DFT results

Calculations on a defect pair of a substitutional carbon impurity at the oxygen site and a substitutional nitrogen impurity at the oxygen site (CO–NO) in α-aluminum oxide (defect charge +1, C1 point symmetry) with PBEsol at r2SCAN's lattice (remark: the ground state's spin is unsure) yield a N-C bond distance at the defect site of 1.379 Å.

Calculations on an N atom (in C6H17HfN2O; bonded to 2 C and Hf; one of 2 alike) of the adsorbed product of the step O-Hf(NEtMe)3* + H2O → O-Hf(NEtMe)2(OH)* + HNEtMe (earlier: Hf(NEtMe)4 binds at O-H and loses NEtMe as HNEtMe) on amorphous Ta2O5 bearing 4.7 OH groups per square nanometer (0.79 nm⁻² coverage) with r2SCAN+rVV10 (remark: one small patch, and a learned potential made the glass; the surface is metastable, as it has a lower form; the product may have lower forms) yield a N-C bond distance of 1.45 Å, a N-Hf bond distance of 2.03 Å and a z − z(top heavy atom of the adsorbate-free surface) of 1.0 Å.

With r2SCAN+rVV10, we obtain for an N atom (bonded to 2 C and Si, and to Zn of the surface) of intact adsorbed SiMe3(NMe2) on bare zinc-blende ZnS(110) (coverage 0.82 per nm²) a N-C bond distance of 1.48 Å, a N-Si bond distance of 1.82 Å, a distance from adsorbate N to the bonded surface Zn atom of 2.14 Å and a z − z(top heavy atom of the adsorbate-free surface) of 2.0 Å.

Calculations on an N atom (in C6H20N4Ta; bonded to 2 C and Ta; one of 2 alike) of the adsorbed product of the step O-Ta(NMe2)4* + NH3 → O-Ta(NH2)(NMe2)3* + HNMe2 (earlier: Ta(NMe2)5 binds at O-H and loses NMe2 as HNMe2) on α-cristobalite SiO2(101) with 4.9 single silanols per nm² (coverage 0.61 per nm²) with r2SCAN+rVV10 (remark: the product may have lower forms) yield a N-C bond distance of 1.45 Å, a N-Ta bond distance of 2.02 Å and a z − z(top heavy atom of the adsorbate-free surface) of 3.8 Å.

Calculations on an N atom (in C6H18N3Ti; bonded to 2 C and Ti, and to Si of the surface) of the adsorbed product of the step Ti(NMe2)4 → Ti(NMe2)3* + NMe2* on clean Si(100)-p(2×2) with buckled dimers (0.85 nm⁻² coverage) with r2SCAN+rVV10 (remark: the product may have lower forms) yield a N-C bond distance of 1.48 Å, a N-Ti bond distance of 2.16 Å, a distance from adsorbate N to the bonded surface Si atom of 1.87 Å and a z − z(top heavy atom of the adsorbate-free surface) of 1.3 Å.